First-principles data

With WC, we obtain for the (1 0 0) surface of tetragonal Ti2PtSi2 (titanium platinum silicide) (P4/mbm, No. 127) (t_film = 9.3 Å) a density of states within about 0.2 eV of the Fermi level of 0.840 states/eV per atom.
With DFT (r2SCAN), we obtain for an ultrathin sheet of Zr3S5Te an ionization energy of 6.27 eV.
With hybrid DFT (HSE06), we obtain for the (1 0 0) surface of monoclinic Pt-Pd-Ni compound Pt2Pd2Ni5 (C2/m, No. 12) (t_film = 10.4 Å) a net magnetic moment of 0.71 μB/atom.
Calculations on the neutral S vacancy (site 1 of 2) in monoclinic K2CdSnS4 (potassium cadmium tin sulfide) (C2, No. 5) (calculated in a cell of 32 atoms) with hybrid DFT (HSE06) yield a mean outward shift of the defect site's first shell of neighbours of -0.454 Å and a largest shift of a host atom of 0.982 Å.
Calculations on a Sb-for-Sn substitution in cubic Pd-Sn compound Pd7Sn (Fm-3m, No. 225) (1 of 4 replaced) with LAK (remark: doubtful: it includes the strain energy of another functional's geometry) yield a substitution energy of 0.16 eV.
Calculations on CsNa2H3 (Immm) with TPSS (remark: doubtful: it includes the strain energy of another functional's geometry) yield a formation energy of -0.21 eV/atom.
With DFT (LDA), we obtain for the (10-11) surface of rhombohedral Cu-Zn compound Cu6Zn (R-3, No. 148) (t_film = 4.2 Å) a work function of 4.61 eV.
With mBEEF, we obtain for monoclinic Ru-Ir-Rh-Co compound Ru2IrRhCo (C2/c, No. 15) (remark: doubtful: it includes the strain energy of another functional's geometry) an energy of mixing from Ru2Rh2Co and Ru2Ir2Co in the Immm structure of -5.42 meV/atom.
Calculations on neutral In on the Se site (3-fold site) in tetragonal In5Se8 (indium selenide) (I-4m2, No. 119) (calculated in a cell of 26 atoms) with DFT (r2SCAN) yield a density of states within about 0.4 eV of the Fermi level of 0.176 states/eV per atom.
Calculations on Bi2O2Te (I4/mmm) with HSEsol yield a calculated band gap of 0.24 eV.
Calculations on an As-for-Ta substitution (site 2 of 2) in 6R-TaS2 (1 of 8 replaced) with r²SCAN+D3(BJ) yield a lattice constant a of 3.370 Å, a lattice constant c of 36.09 Å, a mean distance from the doped site to its 6 nearest neighbours of 2.627 Å and a change in volume per atom of 2.675 %.
Calculations on orthorhombic ordered Ta0.5Nb2.5Cd2 (Cmmm, No. 65) with MS-PBEl (remark: doubtful: it includes the strain energy of another functional's geometry) yield an energy of mixing from Ta3Cd2 and Nb3Cd2 in the I4/mmm structure of -3.551 meV/atom.
Calculations on the neutral Mg vacancy (3-fold site) in monoclinic CaMg2Al2N4 (calcium magnesium aluminum nitride) (Cm, No. 8) (calculated in a cell of 27 atoms) with DFT (r2SCAN) yield a mean outward shift of the defect site's first shell of neighbours of 0.021 Å and a largest shift of a host atom of 0.344 Å.
With r²SCAN+rVV10, we obtain for the neutral Ti vacancy in orthorhombic K2Ag2TiSe4 (potassium silver titanium selenide) (C222, No. 21) (calculated in a cell of 36 atoms) (remark: doubtful: the moment doesn't fit the electron count, so bands are partly filled on this k-mesh) a net spin moment of the cell of 3.541 μB and a largest spin moment on one atom of 0.456 μB.
Calculations on tetragonal Ti-Ag compound Ti2Ag (I4/mmm, No. 139) with r²SCAN+SOC yield a density of states within about 0.4 eV of the Fermi level of 0.731 states/eV per atom.
With rMS-RPBEl, we obtain for Au substituting for Ni in La4Pt3Ni (Pmm2) (1 in 4) (remark: doubtful: it includes the strain energy of another functional's geometry) a substitution energy of -1.13 eV.